DFT results

| formula | system | method | remark | ΔE_seg for the lowest-energy segregation site, bulk Rh interstitial reference (negative = attractive) [eV] |
|---|---|---|---|---|
| N at the coincidence interface of Rh(111) with N-terminated WC-type TaN(0001) | one solute per 1.00 nm² of interface, lattice-matched at 16:13 surface cells with a 13.9° twist, mismatch strain of 1.5% and 1.5% taken up by TaN | r²SCAN | not checked against measurements; an idealized interface, with no sites tried inside the TaN | -0.62 |